First-principles data

* 4H-SiC, Si-on-C antisite neighboring Mg at the Si position, 4H polytype, charge +1, spin 1/2, on the hexagonal site of Si and the quasi-cubic site of C, about Cs symmetry, nucleus: Si with 3 C at 1.87 to 1.90 Å and 1 Si at 2.30 Å, 2.3 Å from the atom with the most spin: PBEsol on HSE06 geometries (remark: this charge is never the stable one; the isotropic part lacks core polarization) ²⁹Si isotropic hyperfine coupling constant 7.57 MHz, axial component b of the ²⁹Si hyperfine tensor (A∥ = a + 2b) 0.34 MHz
* diamond cubic Si (space group Fd-3m), Au on Si's site next to interstitial Mn, charge 0, spin 2, about Cs symmetry, nucleus: Si with 3 Si at 2.33 to 2.38 Å, 1 Au at 2.47 Å and 1 Mn at 2.73 Å, 2.73 Å from the atom with the most spin, mean of 2 alike: HSE (remark: sensitive to the k-mesh; the isotropic part lacks core polarization) ²⁹Si isotropic hyperfine coupling constant 19.6 MHz, axial component b of the ²⁹Si hyperfine tensor (A∥ = a + 2b) 4.73 MHz